Simulation summary

Cs2HF (#166) was studied in DFT-PBE (remark: doubtful), where its K_0 equals 14 GPa.
Within PET-OMat-S (machine-learned potential), a (11-20)-oriented surface of In2BPSb2 (#156) (slab thickness = 6.3 Å) is found to have a surface energy per unit area of 0.26 J/m^2.